Computed values

Within HSE03, the cesium vanadium telluride Cs3VTe4 [I-43m] is found to have a calculated E_g^dir of 1.534 eV.

CsICl6 [R-3] (-3% biaxial strain in the (0001) plane) was studied in r2SCAN, where its m_h* (harmonic average over directions) equals 2.913 m0, its median optical transition energy E_med equals 4.913 eV, its E_strained − E_unstrained equals 5.742 meV/atom and its avg. in-plane stress (+ = tension) equals -0.911 GPa.

Ta2MoWSi2C6 [Cm] was studied in HISS, where its density of states N(E) averaged over approximately E_F ± 0.4 eV equals 0.241 states/eV per atom.

CSe2 [Cmce] (at 0.5 GPa) was studied in DD-PBE0, where its calculated E_g^dir equals 3.276 eV.